First-principles data

a-InGaO (In:Ga = 2:1), In atom (bonded to 5 O; to 6 O without the defect; 2.44 Å from the defect) at an O vacancy (charge 0; the missing O was bonded to 4 In; nearest metals In at 1.7 Å, In at 1.9 Å, In at 2.3 Å, In at 2.4 Å and Ga at 3.5 Å)
functional: r2SCAN
remark: such values missed their lab check, which had only other elements; a learned potential made the glass; it may ionize in a larger cell
¹¹⁵In NMR quadrupolar coupling parameter C_Q: 251 MHz
η_Q: 0.52

a-InZnO (In:Zn = 2:1), In atom (bonded to 5 O at 2.07 to 2.23 Å), quenched structure 7, no defects
functional: r2SCAN with semicore states
remark: such values missed their lab check, which had only other elements; a learned potential made the glass; the sign means little, as η is near 1
¹¹⁵In NMR quadrupolar coupling parameter C_Q: 265 MHz

non-crystalline In–Ga–Zn oxide with [In]:[Ga]:[Zn] = 5:1:6, In atom (with a share of the trapped electrons; neighbours O at 2.12, 2.24, 2.33 and 2.45 Å; nearest metal In at 2.99 Å; 2.13 Å from the defect) at an O vacancy holding one H (charge -1; as H on metal; the missing O was bonded to 4 In; nearest metals In at 1.5 Å, In at 2.1 Å, In at 2.2 Å, In at 2.5 Å and Zn at 3.7 Å)
functional: HSE06 on r2SCAN geometries
remark: such values missed their lab check, which had only other elements; a learned potential made the glass; it may ionize in a larger cell; metals trap two of the electrons, and in HSE06 such forms are almost never as stable as charge +1
¹¹⁵In NMR quadrupolar coupling parameter C_Q: -360 MHz
η_Q: 0.09

amorphous In-Zn oxide (In:Zn = 1:3), In atom (bonded to 6 O; 3.85 Å from the defect) at an O vacancy holding one H (charge -1; as H on metal; the missing O was bonded to 1 In and 3 Zn; nearest metals Zn at 1.9 Å, Zn at 2.1 Å, Zn at 2.1 Å, In at 2.2 Å and Zn at 3.1 Å)
functional: HSE06 on r2SCAN geometries
remark: such values missed their lab check, which had only other elements; a learned potential made the glass; it may ionize in a larger cell; metals trap two of the electrons, and in HSE06 such forms are almost never as stable as charge +1
¹¹⁵In NMR quadrupolar coupling parameter C_Q: -223 MHz